Simulation summary

| crystal | symmetry | system | functional | remark | result |
|---|---|---|---|---|---|
| CuAu-ordered In0.5Al0.5As | No. 115 | As_In center, defect formation energy minimized over growth conditions | r2SCAN+rVV10 with HSE06 band edges | further charges may be stable | ΔH_f (E_F = E_VBM + E_g/2) 1.34 eV |
| (0 2 1) SrFe2OS2 surface | No. 59 | outermost layer S, subsurface FeO, S and Fe | DFT (r2SCAN) | - | out-of-plane displacement of outer sulfur atoms (positive away from the slab centre) -0.02 angstrom |
| (1 0 1) Ba2Cu2CoO2S2 surface | No. 139 | outermost layer S, subsurface Cu and, on the other side, outermost layer CoO, subsurface S | DFT (r2SCAN) | - | mean E_surf 0.75 J/m²; depth of empty surface states below the conduction band minimum 0.36 eV; mean tensile surface stress averaged over in-plane directions 1.1 N/m |
| (0 0 1) NdPtGa surface | No. 62 | outermost layer Nd, subsurface Pt | DFT (r2SCAN) | - | out-of-plane displacement of outer neodymium atoms (positive away from the slab centre) -0.12 angstrom |
| PdBe5 | F-43m | (100) surface, ending in half a plane of Be over 2 Be | DFT (r2SCAN) | - | mean in-plane tensile surface stress 0.4 N/m |
| (0 1 0) LiScSiO4 surface | No. 62 | outermost layer a half-occupied layer of Li, subsurface O, from the bulk band edges | DFT (r2SCAN) | - | VBM depth below vacuum 7.2 eV |
| hexagonal BN | - | V_N–B_N | PBE0 | - | (0/1+) level relative to the valence band maximum 2.53 eV |
| GaN | - | Ga migration by the vacancy mechanism, wurtzite, charge -3 | RPA+ on HSE06's orbitals | not checked against measurements | migration barrier for a second-nearest-neighbor hop of 3.18 Å 2.09 eV |